With DFT-PBE, we obtain for RuCo5Ni [Cm] (-2.4% uniaxial strain along [010]) a maximum first-shell Ni–neighbour separation r_max of 2.538 angstrom and a mean transverse strain ε_trans of 0.785 %. Calculations on intermetallic Ni2Cu5 [C2/m] (-3% biaxial strain in the (001) plane) with DFT-PBE yield a maximum first-shell Ni–neighbour separation r_max of 2.615 angstrom and a strain perpendicular to the (001) plane of 3.421 %. With DFT-PBEsol, we obtain for Ti2PtNiSi2 [Pmn21] (-0.75% biaxial strain in the (010) plane) a maximum first-shell Ni–neighbour separation r_max of 2.885 angstrom and a strain perpendicular to the (010) plane of 0.663 %. Calculations on intermetallic Ni2CuAl3 [P4mm] (+2.4% uniaxial strain along [001]) with DFT-PBEsol (remark: doubtful) yield a maximum first-shell Ni–neighbour separation r_max of 3.016 angstrom. With DFT-PBE, we obtain for MnP-type nickel monosilicide (-1% biaxial strain in the (001) plane) a maximum first-shell Ni–neighbour separation r_max of 2.711 angstrom and a strain perpendicular to the (001) plane of 0.894 %. Calculations on PtNi3SiGe3 [Pm] (+1.6% biaxial strain in the (001) plane) with DFT-PBEsol yield a maximum first-shell Ni–neighbour separation r_max of 2.898 angstrom and a strain perpendicular to the (001) plane of -1.700 %. With DFT-PBE, we obtain for PdNiGeSi [Pmc21] (+1% biaxial strain in the (001) plane) a maximum first-shell Ni–neighbour separation r_max of 2.466 angstrom and a strain perpendicular to the (001) plane of -1.191 %. With DFT-PBE, we obtain for intermetallic NiCu7 [Cmmm] (at 12 GPa) a maximum first-shell Ni–neighbour separation r_max of 2.511 angstrom and a volume change of -6.671 %. Calculations on Hf2CoNi3Si4 [C222] with DFT-PBE yield a maximum first-shell Ni–neighbour separation r_max of 2.270 angstrom. With DFT-PBE, we obtain for intermetallic Ni3Cu3Sn2 [Pm] (at 3 GPa) a maximum first-shell Ni–neighbour separation r_max of 2.847 angstrom and a volume change of -2.072 %. Calculations on the titanium nickel silicide TiNiSi2 [Pmn2_1] (+1.6% biaxial strain in the (001) plane) with DFT-PBEsol yield a maximum first-shell Ni–neighbour separation r_max of 2.514 angstrom and a strain perpendicular to the (001) plane of -1.008 %. Calculations on the hafnium nickel silicide HfNiSi2 [Pmn2_1] (+1.5% biaxial strain in the (001) plane) with DFT-PBEsol yield a maximum first-shell Ni–neighbour separation r_max of 2.568 angstrom and a strain perpendicular to the (001) plane of -1.148 %. Calculations on intermetallic MnFe2Ni3 [C2/m] (-1% uniaxial strain along [100]) with DFT-PBEsol yield a maximum first-shell Ni–neighbour separation r_max of 2.490 angstrom and a mean transverse strain ε_trans of 0.352 %. Calculations on Ni4In3Al3 [P2/m] (-2.4% uniaxial strain along [100]) with DFT-PBE yield a maximum first-shell Ni–neighbour separation r_max of 2.810 angstrom and a mean transverse strain ε_trans of 0.689 %. Calculations on intermetallic VPtNi [Imm2] (-3.6% biaxial strain in the (010) plane) with DFT-PBE yield a maximum first-shell Ni–neighbour separation r_max of 2.646 angstrom and a strain perpendicular to the (010) plane of 4.703 %. Calculations on Mn2CoNi [Pmmm] (at 4 GPa) with DFT-PBE yield a maximum first-shell Ni–neighbour separation r_max of 2.504 angstrom and a volume change of -2.261 %.